{"compound": "amorphous InGaZnO4 (cooled at 270 K/ps)", "system": "O atom (bonded to 2 Ga and 1 Zn at 1.81 to 2.02 Å), defect-free, quenched sample 3", "method": "LAK on r2SCAN geometries", "remark": "such values missed their lab check; a learned potential made the glass", "electric quadrupole coupling constant C_Q of the O-17 nucleus [MHz]": 5.02}